First-principles data

CuTa$_2$S$_4$ (copper tantalum sulfide) in Pnma, orthorhombic by r²SCAN+D4 -> net magnetic moment 0.00 μB per atom
intermetallic TiTaOs$_2$ in Fm$\bar{3}$m, cubic by r2SCAN -> net magnetic moment 0.00 μB per atom
CdBaSbF in P4/nmm, tetragonal by r²SCAN+rVV10 -> net magnetic moment 0.00 μB per atom
Ga27As25N2 in P1 by r2SCAN -> net magnetic moment 0.00 μB per atom
GaS$_2$ (gallium sulfide) in P$\bar{1}$, triclinic by HSE06+D3 -> net magnetic moment 0.00 μB per atom
intermetallic Tm$_2$Rh$_3$Al$_9$ in Cmcm, orthorhombic by r2SCAN (remark: 4f moments left out) -> net magnetic moment 0.00 μB per atom
Os in P63/mmc by r²SCAN+rVV10 -> net magnetic moment 0.00 μB per atom
Cu$_8$Al$_{15}$RhO$_{32}$ (copper aluminum rhodium oxide) in C2/m, monoclinic by r²SCAN+U -> net magnetic moment 0.00 μB per atom